Calculated properties

Q: What does HSE give for a regular Si-Si bond with added H and OH near the interface of nitrided SiO2 on Si(001) (distance from interface 1 into the Si: 1.2 Å) (remark: one site in one model; one charge is only metastable; a lower structure may be missing; its rebonding leaves an atom further out short of a bond; the defect moves or rebonds away from this site; this method missed its lab check)?
A: The thermodynamic transition level ε(0/-1) relative to the Si valence band maximum is 2.67 eV, the thermodynamic transition level ε(0/-2) relative to the Si valence band maximum is 2.10 eV and the thermodynamic transition level ε(-1/-2) relative to the Si valence band maximum is 1.54 eV.

Task: estimate the LAK on r2SCAN geometries result for a Zn atom (bonded to 4 O at 1.93 to 2.08 Å) in amorphous In-Ga-Zn oxide (In:Ga:Zn = 2:1:2) (defect-free, quenched sample 4) (remark: such values missed their lab check; a learned potential made the glass; the sign means little, as η is near 1).
Answer: electric quadrupole interaction constant C_Q(⁶⁷Zn) 23.2 MHz

Q: What does rev-vdW-DF2 give for an adlayer of SiCl on W(110) (1.14 nm² cell) (remark: a forced packing, past saturation)?
A: The average formation energy per adsorbate at a coverage of 12.3 nm⁻², relative to gas-phase SiH₄, HCl and H₂ is -1.56 eV and the average formation energy per adsorbate at a coverage of 14.1 nm⁻², relative to gas-phase SiH₄, HCl and H₂ is -0.82 eV.

Task: estimate the r2SCAN molecular dynamics result for the Si primary knock-on atom (PKA) in elemental silicon (Si) (Fd-3m) (PKA coordinated by 4 Si, 144-atom supercell, 0 K, recoil direction [0.33 0.32 1], 30° from the direction to a bonded neighbor, impact parameter 1.2 Å with the Si atom 2.0 Å ahead) (remark: not checked against measurements; may be too low, as the damage wasn't relaxed; from the kinematics of one head-on collision with a free atom).
Answer: lowest H ion impact energy that can deliver the threshold recoil for any residual damage 177 eV, lowest He ion impact energy that can deliver the threshold recoil for any residual damage 54.3 eV, lowest B ion impact energy that can deliver the threshold recoil for any residual damage 29.5 eV, lowest F ion impact energy that can deliver the threshold recoil for any residual damage 24.6 eV, lowest Ar ion impact energy that can deliver the threshold recoil for any residual damage 24.4 eV and lowest As ion impact energy that can deliver the threshold recoil for any residual damage 29.9 eV

Q: What does ωB97M-V//ωB97X-D3(BJ) give for the gas-phase dissociation AlCl2(OEt) → AlCl(OEt) + Cl (remark: not checked against measurements)?
A: The BDE at 0 K is 5.12 eV.

Task: estimate the one-shot HSE06 on r2SCAN+rVV10 orbitals and geometries result for a free-standing (110) slab of tetragonal (P42/nmc) Hf₀.₅Zr₀.₅O₂ with 6 cation layers (indexed on a 3.6 × 3.6 × 5.2 Å cell, Hf and Zr in alternate planes, with 1 × (3 O replaced by 2 N) on each face per 26 Å² cell) (remark: not checked against measurements; the film left that phase as it relaxed, and what it became depends on the search; the k-mesh can miss a band edge).
Answer: ionisation energy I measured to the upper of the slab's two vacuum levels 7.55 eV, ionization energy (IE) on the side with the lower vacuum energy 7.50 eV, electron affinity χ on the side with the higher vacuum level 3.00 eV, depth of the conduction band minimum below the lower of the two surface vacuum levels 2.96 eV and calculated band gap (counting any surface states) 4.5 eV

Q: What does ωB97X-D3(BJ) give for gaseous Me2SO (name: dimethyl sulfoxide)?
A: The charge on each CH₃ unit by Hirshfeld partitioning is 0.05 e, the S partial atomic charge (Hirshfeld) is 0.29 e and the O partial atomic charge (Hirshfeld) is -0.39 e.

Q: What does LAK with a full core hole on r2SCAN geometries give for an O atom (neighbours Ga at 1.87 Å (which has 4 O), Ga at 1.87 Å (5 O), Ga at 1.90 Å (5 O)) in In-Ga-Zn oxide (amorphous, 2:2:1 metal atomic ratio) (pristine structure from quench run 2, 1 eV line broadening, absolute energy scale set by the measured peak of ZnO) (remark: not checked against measurements; a learned potential made the glass)?
A: The O K-edge σ_abs at peak 1 of 2 is 1.44 Mb and the oxygen K-edge photoabsorption cross section at peak 2 of 2 is 1.20 Mb.

Task: estimate the LAK on r2SCAN geometries result for an O atom (bonded to 1 In, 1 Ga and 1 Zn; 2.99 Å from the defect) at interstitial H (charge -1; as a hydroxyl; nearest metals Zn at 2.2 Å, Zn at 2.4 Å, In at 2.8 Å, Ga at 2.9 Å and Zn at 3.1 Å) in amorphous InGaZnO4 (remark: such values missed their lab check; a learned potential made the glass; metals trap two of the electrons, and in HSE06 such forms are almost never as stable as charge +1; includes a lasting rearrangement of the glass).
Answer: ¹⁷O C_Q 3.89 MHz

Task: estimate the PBE0-D3(BJ)//ωB97X-D3(BJ) result for the gas-phase ion-pair formation e⁻ + RhCp(py) → Rh(py)⁺ (rearranged) + Cp⁻ + e⁻ (py: pyridine) (remark: not checked against measurements).
Answer: Eth (thermochemical, 0 K) 8.08 eV

Task: estimate the ωB97M-V//ωB97X-D3(BJ) result for the gas-phase dissociative electron attachment e⁻ + SiMe2Et → SiMe2⁻ + C2H5 (remark: not checked against measurements).
Answer: Eth (thermochemical, 0 K) 2.06 eV

Task: estimate the HSE06 ΔSCF on r2SCAN+rVV10 geometries result for a C atom (in C12H34N4Zr; bonded to 2 H, N and C; one of 4 alike) of reacted Zr(NEtMe)4 (turned into C12H34N4Zr (with H2 from the slab, on O)) on amorphous SiO2 with 4.1 OH per nm² (coverage 0.69 per nm²) (remark: not checked against measurements; one small patch, and a learned potential made the glass; the surface is metastable, as it has a lower form; other products may be lower).
Answer: core-level C 1s binding-energy shift (relative to C bonded to 2 H, N and C in gaseous Zr(NEtMe)4) 0.69 eV

Q: What does transition-state theory on optB88-vdW//r2SCAN+rVV10 give for tetrakis(dimethylamido)hafnium adsorbed on a full inhibitor layer of pivalic acid (bound by tBuCOOH → C5H9O2* + ½ H2; 3.8 per nm²) on pristine Ru(0001) (1.57 nm² supercell) (remark: not checked against measurements; with estimated vibrations)?
A: The 150 °C rate constant for desorption as the intact molecule, as log10(k/s⁻¹) is 10.0, the 250 °C rate constant for desorption as the intact molecule, as log10(k/s⁻¹) is 11.8 and the 350 °C rate constant for desorption as the intact molecule, as log10(k/s⁻¹) is 12.9.

Task: estimate the optB88-vdW//rev-vdW-DF2 result for Zn(dmap) adsorbed on Ni(111) (dmap: 1-dimethylamino-2-propoxide) (remark: the same calculation in rev-vdW-DF2 missed its lab check).
Answer: formation energy w.r.t. Zn(s) + CH₄(g) + H₂O(g) + NH₃(g) + H₂(g) 2.59 eV

Task: estimate the PBE0-D3(BJ)//ωB97X-D3(BJ) result for the gas-phase dissociative ionization e⁻ + HfCp2H2 → HfCpH2 + Cp⁺ + 2 e⁻ (remark: not checked against measurements).
Answer: Eth (thermochemical, 0 K) 13.05 eV

Q: What does scalar-relativistic r2SCAN give for a free pair of neutral manganese and technetium atoms (energies in the center-of-mass system, collision at zero impact parameter, lowest state found) (remark: not checked against measurements)?
A: The turning-point distance for a collision energy of 300 eV is 0.795 Å, the turning-point distance for a collision energy of 1000 eV is 0.596 Å and the turning-point distance for a collision energy of 3000 eV is 0.4146 Å.